Calculated properties

We ran r²SCAN on hexagonal VTi<sub>6</sub>Sb<sub>2</sub> (P-62m) and found that its net magnetization is 0.0 μB per atom.
We ran r²SCAN+U on Sr2YNpO6 (P21/c) and found that its size of the spin moment per neptunium atom with spin-orbit interaction included is 1.70 Bohr magnetons.